| Compound | Space group | Theory | ΔEf [eV atom⁻¹] |
|---|---|---|---|
| VRuNiSi3 (vanadium ruthenium nickel silicide) | Pmm2 | r²SCAN+rVV10 | -0.4 |